At the rev-vdW-DF2 level, Bi2NiMn6 [P-62m, No. 189] (-2% biaxial strain in the (10-10) plane) shows a magnetic moment of 0.03 μ_B/atom.

At the r²SCAN+SOC level, Cu3IrZn8 [Pm-3m] shows a mean atomic volume of 15.8 Å3/atom.